Simulation summary

With r2SCAN, contact part, we obtain for FeCo$_3$B$_4$ (space group Pm, #6) (element: Fe) a contact hyperfine field at Fe of 6.3 T.
Calculations on the Sr$_3$Ir (010) surface (space group Cmcm, #63) with r2SCAN+rVV10 yield a work function of 2.88 eV.